| formula | space group | method | magnitude of ms(Mn) with SOC [μ_B] | magnitude of ms(Rh) with SOC [μ_B] | magnitude of ms(Pt) with SOC [μ_B] |
|---|---|---|---|---|---|
| MnRh2Pt8 intermetallic | C2/m | DFT (r2SCAN) | 4.02 | 0.01 | 0.07 |